* La6As5 (space group C2/m): r2SCAN+rVV10 stiffness coefficient c11 101 GPa, stiffness coefficient c12 29.3 GPa, stiffness coefficient c13 41.7 GPa, stiffness coefficient c22 102 GPa, stiffness coefficient c23 41.5 GPa, stiffness coefficient c33 91.8 GPa
* Ni₃Si₄ (space group C2/m): r²SCAN stiffness coefficient c44 98.5 GPa, stiffness coefficient c55 89.8 GPa, stiffness coefficient c66 56.8 GPa, stiffness coefficient c15 -20.4 GPa, stiffness coefficient c25 -8.5 GPa, stiffness coefficient c35 -26.7 GPa
* C20H16Br2 (space group P-1): r2SCAN+rVV10 stiffness coefficient c24 -1.7 GPa, stiffness coefficient c25 -0.1 GPa, stiffness coefficient c26 2.8 GPa, stiffness coefficient c34 -1.3 GPa, stiffness coefficient c35 3.4 GPa, stiffness coefficient c36 1.0 GPa
* C₆H₄MoN₆O₈Zn₂ (space group I4̄2m): r2SCAN+rVV10 stiffness coefficient c11 25.9 GPa, stiffness coefficient c12 22.1 GPa, stiffness coefficient c13 1.0 GPa, stiffness coefficient c33 2.7 GPa, stiffness coefficient c44 3.0 GPa, stiffness coefficient c66 12.5 GPa